HSE06 gives O4 Sc2 Sr1 (P2_1/m) a theoretical smallest direct gap of 5.800 eV.
revPBE0+SOC gives InGa6As7 (R3m) (on the lattice of InGa6P7) a theoretical smallest direct gap of 2.160 eV.